DFT results

Within DFT-r2SCAN, the (21-31) surface of hexagonal SrCu3Si2 (strontium copper silicide) (space group P6/mmm, hexagonal) is found to have a specific surface energy of 0.80 J m-2.
Within DFT-r2SCAN, the (10-10) surface of wurtzite CdS is found to have a specific surface energy of 0.42 J m-2.
Within DFT-r2SCAN, the (013) surface of monoclinic Ba6Y2Ga4O15 (barium yttrium gallium oxide) (space group P2/c, monoclinic) is found to have a specific surface energy of 1.04 J m-2.
Within DFT-r2SCAN, the (01-12) surface of rhombohedral Ti3N (titanium nitride) (space group R-3c, rhombohedral) is found to have a specific surface energy of 2.32 J m-2.
The (201) surface of tetragonal CaAc2Ge2 (calcium actinium germanide) (space group P4/mbm, tetragonal) was studied in r2SCAN+rVV10, where its specific surface energy equals 1.09 J m-2.
Within DFT-r2SCAN, the (110) surface of orthorhombic ScHf3 intermetallic (space group Cmcm, orthorhombic) is found to have a specific surface energy of 2.02 J m-2.
Within DFT-r2SCAN, the (120) surface of orthorhombic perovskite AlScO3 is found to have a specific surface energy of 1.86 J m-2.
The (101) surface of tetragonal Pd2CuBe intermetallic (space group P4/mmm, tetragonal) was studied in DFT-r2SCAN, where its specific surface energy equals 1.86 J m-2.
The (001) surface of orthorhombic Sr5Bi2Sb2 (strontium bismuth antimonide) (space group Cmce, orthorhombic) was studied in DFT-r2SCAN, where its specific surface energy equals 0.48 J m-2.
Within DFT-r2SCAN, the (011) surface of orthorhombic NaGaO2 (sodium gallium oxide) (space group Pna21, orthorhombic) is found to have a specific surface energy of 1.25 J m-2.
Within DFT-r2SCAN, the (102) surface of chalcopyrite SnBeAs2 (space group I-42d, tetragonal) is found to have a specific surface energy of 0.87 J m-2.
The (01-18) surface of rhombohedral SbAsTeSe2 (space group R3m, rhombohedral) was studied in r2SCAN+rVV10, where its specific surface energy equals 0.33 J m-2.
Within DFT-r2SCAN, the (01-15) surface of rhombohedral Mn2Pd4AlSn intermetallic (space group R-3m, rhombohedral) is found to have a specific surface energy of 1.37 J m-2.
Within DFT-r2SCAN, the (10-12) surface of hexagonal Mg2Sn3O8 (magnesium tin oxide) (space group P63mc, hexagonal) (remark: may be polar) is found to have a specific surface energy of 1.35 J m-2.
The (01-15) surface of Hf5Al2C3 (space group R-3m) was studied in DFT-r2SCAN, where its specific surface energy equals 2.18 J m-2.
Within DFT-r2SCAN, the (010) surface of triclinic Mg3Fe3P4O16 (space group P1, triclinic) is found to have a specific surface energy of 0.70 J m-2.
Within DFT-r2SCAN, the (010) surface of La6CoHg2 (space group Amm2) (no spin) is found to have a specific surface energy of 0.83 J m-2.
The (011) surface of orthorhombic Y2Ga intermetallic (space group Pnma, orthorhombic) was studied in r2SCAN+rVV10, where its specific surface energy equals 1.41 J m-2.
Within DFT-r2SCAN, the (012) surface of Sr3Mg7Ga4 (space group Immm) is found to have a specific surface energy of 0.80 J m-2.
The (010) surface of orthorhombic Tl2Li2GeTe4 (space group Ibam, orthorhombic) was studied in DFT-r2SCAN, where its specific surface energy equals 0.12 J m-2.
The (10-14) surface of rhombohedral KYO2 (potassium yttrium oxide) (space group R-3m, rhombohedral) was studied in DFT-r2SCAN, where its specific surface energy equals 0.68 J m-2.
The (110) surface of tetragonal Ca2HgZnS4 (calcium mercury zinc sulfide) (space group I-42m, tetragonal) was studied in DFT-r2SCAN, where its specific surface energy equals 0.46 J m-2.
The (221) surface of Y4PtAl (space group F-43m) was studied in DFT-r2SCAN, where its specific surface energy equals 1.26 J m-2.
The (101) surface of orthorhombic Sr2Ge3 (strontium germanide) (space group Cmcm, orthorhombic) was studied in DFT-r2SCAN, where its specific surface energy equals 0.51 J m-2.